Within r2SCAN, AlRh (#221) (under [100] uniaxial tensile stress) is found to have a transverse strain (along [010], at 15% tensile strain) of -4.6 %, a transverse strain (along [010], at 17.5% tensile strain) of -5.2 %, a transverse strain (along [010], at 20% tensile strain) of -5.8 %, a transverse strain (along [010], at 22.5% tensile strain) of -6.4 % and a transverse strain (along [010], at 25% tensile strain) of -7.0 %.

Within r2SCAN, BaTiO3 (P4mm) (tetragonal perovskite structure, in tension along [111], other stresses relaxed) (remark: in r2SCAN the structure is unstable, or nearly so, even before it's strained) is found to have a transverse strain (along [1-10], at 1% tensile strain) of 1.1 %, a transverse strain (along [1-10], at 1.38% tensile strain) of 1.1 %, a transverse strain (along [1-10], at 1.75% tensile strain) of 1.0 %, a transverse strain (along [1-10], at 2.5% tensile strain) of 1.0 %, a transverse strain (along [1-10], at 5% tensile strain) of 0.9 % and a transverse strain (along [1-10], at 7.5% tensile strain) of 1.0 %.

An ordered alloy with La substituting for 1 of 16 Mo atoms in Mo (#229) (Mo15La cell in Pm-3m, no net charge, uniaxial-stress tension in [100], other stress components zero) was studied in r2SCAN, where its transverse strain (along [010], at 10.5% tensile strain) equals -2.5 %, its transverse strain (along [010], at 11.2% tensile strain) equals -2.7 %, its transverse strain (along [010], at 11.9% tensile strain) equals -2.9 % and its transverse strain (along [010], at 12.5% tensile strain) equals -3.1 %.

NiGe (#62) (MnP-type, b < a < c, uniaxial tension along [100], all other stress components relaxed) was studied in r2SCAN, where its transverse strain (along [010], at 15% tensile strain) equals -11.5 %, its transverse strain (along [010], at 17.5% tensile strain) equals -13.0 %, its transverse strain (along [010], at 20% tensile strain) equals -14.3 %, its transverse strain (along [010], at 22.5% tensile strain) equals -15.7 %, its transverse strain (along [010], at 24% tensile strain) equals -16.4 % and its transverse strain (along [010], at 25% tensile strain) equals -16.7 %.